With r²SCAN+U, we obtain for NaCeIn2I6 [R3, rhombohedral] a nearest neighbours (Ce–I) of 3.14 Å, a nearest neighbours (Na–I) of 3.19 Å and a nearest neighbours (In–I) of 3.46 Å.
Calculations on NiPd6Au2 [Fmmm, orthorhombic] with r2SCAN yield a nearest neighbours (Ni–Au) of 2.74 Å, a nearest neighbours (Pd–Au) of 2.74 Å and a nearest neighbours (Pd–Pd) of 2.75 Å.
With r2SCAN, we obtain for Nb5Mo4Al [P4/mmm, tetragonal] a nearest neighbours (Nb–Mo) of 2.73 Å and a nearest neighbours (Nb–Al) of 2.79 Å.
With r2SCAN, we obtain for Y2RhSe [Cmcm, orthorhombic] a nearest neighbours (Y–Rh) of 2.82 Å and a nearest neighbours (Y–Se) of 2.91 Å.
Calculations on C36H16N4O2 [P-1] with r²SCAN+rVV10 yield a nearest neighbours (C–H) of 1.08 Å, a nearest neighbours (C–O) of 1.22 Å, a nearest neighbours (C–N) of 1.31 Å and a nearest neighbours (C–C) of 1.38 Å.
With r2SCAN, we obtain for Y2Ru5GeSi2 [P4/mbm, tetragonal] a nearest neighbours (Ru–Si) of 2.38 Å, a nearest neighbours (Ru–Ge) of 2.67 Å and a nearest neighbours (Y–Si) of 2.80 Å.
Calculations on CaMgAg4 [C2/m, monoclinic] with r2SCAN yield a nearest neighbours (Ag–Ag) of 2.83 Å, a nearest neighbours (Mg–Ag) of 2.85 Å and a nearest neighbours (Ca–Ag) of 3.06 Å.
With r2SCAN, we obtain for Fe2Ni5Al [I4/mmm, tetragonal] a nearest neighbours (Fe–Ni) of 2.48 Å, a nearest neighbours (Ni–Al) of 2.50 Å and a nearest neighbours (Ni–Ni) of 2.50 Å.
Calculations on Tl3SbCl6 [P21/c] with r²SCAN+rVV10 yield a nearest neighbours (Sb–Cl) of 2.65 Å and a nearest neighbours (Tl–Cl) of 3.09 Å.
With r2SCAN, we obtain for Mg4IrCu [I422, tetragonal] a nearest neighbours (Ir–Cu) of 2.69 Å and a nearest neighbours (Mg–Ir) of 2.69 Å.
With r2SCAN, we obtain for Fe3Ni7 [C2/m, monoclinic] a nearest neighbours (Fe–Ni) of 2.45 Å and a nearest neighbours (Ni–Ni) of 2.48 Å.
With r2SCAN, we obtain for ScAgGa [P63/mmc, hexagonal] a nearest neighbours (Ag–Ga) of 2.58 Å and a nearest neighbours (Sc–Ag) of 3.03 Å.
Calculations on Ti5BBi3 [P63/mcm, hexagonal] with r2SCAN yield a nearest neighbours (Ti–B) of 2.28 Å, a nearest neighbours (Ti–Ti) of 2.76 Å and a nearest neighbours (Ti–Bi) of 2.84 Å.
With r²SCAN+rVV10, we obtain for Mg4HgI8 [C2/m, monoclinic] a nearest neighbours (Mg–I) of 2.87 Å and a nearest neighbours (Hg–I) of 4.05 Å.
With r2SCAN, we obtain for SrMg2In4Al [R-3m, rhombohedral] a nearest neighbours (In–Al) of 2.83 Å, a nearest neighbours (Mg–In) of 3.00 Å and a nearest neighbours (Sr–In) of 3.47 Å.
Calculations on Cs2NaCu2Cl6 [C2/m, monoclinic] with r²SCAN+U+rVV10 yield a nearest neighbours (Cu–Cl) of 2.19 Å, a nearest neighbours (Na–Cl) of 2.71 Å and a nearest neighbours (Cs–Cl) of 3.50 Å.
With r2SCAN, we obtain for SrAu6Zn3 [P21/c, monoclinic] a nearest neighbours (Au–Zn) of 2.56 Å and a nearest neighbours (Sr–Au) of 3.16 Å.
With r2SCAN, we obtain for ZrTiPd6 [P4/mmm] a nearest neighbours (Pd–Pd) of 2.75 Å, a nearest neighbours (Ti–Pd) of 2.75 Å and a nearest neighbours (Zr–Pd) of 2.79 Å.
With r2SCAN, we obtain for KTlIrF6 [P-31c, trigonal] a nearest neighbours (Ir–F) of 1.95 Å, a nearest neighbours (K–F) of 2.69 Å and a nearest neighbours (Tl–F) of 2.75 Å.
With r2SCAN, we obtain for La5Mg3 [P4/mmm, tetragonal] a nearest neighbours (La–Mg) of 3.43 Å.
With r2SCAN, we obtain for Na3AsOS3 [Cmc21, orthorhombic] a nearest neighbours (As–O) of 1.69 Å, a nearest neighbours (As–S) of 2.16 Å and a nearest neighbours (Na–O) of 2.26 Å.
Calculations on LiSr2TcO6 [P21/c, monoclinic] with r2SCAN yield a nearest neighbours (Tc–O) of 1.87 Å, a nearest neighbours (Li–O) of 2.08 Å and a nearest neighbours (Sr–O) of 2.54 Å.
With r²SCAN+rVV10, we obtain for RbMgAuTe2 [Cmme, orthorhombic] a nearest neighbours (Au–Te) of 2.59 Å, a nearest neighbours (Mg–Te) of 2.82 Å and a nearest neighbours (Rb–Te) of 3.80 Å.
Calculations on Sr4YTi3O12 [Im-3m, cubic] with r2SCAN yield a nearest neighbours (Ti–O) of 1.87 Å, a nearest neighbours (Y–O) of 2.15 Å and a nearest neighbours (Sr–O) of 2.84 Å.
Calculations on Ag2CuF6 [P21/c, monoclinic] with r²SCAN+U yield a nearest neighbours (Cu–F) of 1.91 Å and a nearest neighbours (Ag–F) of 2.08 Å.
With r²SCAN+rVV10, we obtain for TlInAt2 [R-3m] a nearest neighbours (In–At) of 3.49 Å and a nearest neighbours (Tl–At) of 3.52 Å.
With r2SCAN, we obtain for PtScF7 [P21/c, monoclinic] a nearest neighbours (Pt–F) of 1.92 Å and a nearest neighbours (Sc–F) of 2.01 Å.
Calculations on Ca5CuO6 [C2/m] with r²SCAN+U yield a nearest neighbours (Cu–O) of 2.07 Å and a nearest neighbours (Ca–O) of 2.30 Å.
With r2SCAN, we obtain for CrRh2Pt [I-4m2] a nearest neighbours (Cr–Rh) of 2.70 Å and a nearest neighbours (Rh–Pt) of 2.70 Å.
With r2SCAN, we obtain for Ca8InSn2 [C2/m] a nearest neighbours (Ca–Sn) of 3.18 Å and a nearest neighbours (Ca–In) of 3.23 Å.
With r2SCAN, we obtain for Sc4ZrGa5 [P4/mmm, tetragonal] a nearest neighbours (Sc–Ga) of 2.93 Å and a nearest neighbours (Zr–Ga) of 2.95 Å.
Calculations on LaNiPO [P4/nmm] with r2SCAN yield a nearest neighbours (Ni–P) of 2.24 Å and a nearest neighbours (La–O) of 2.36 Å.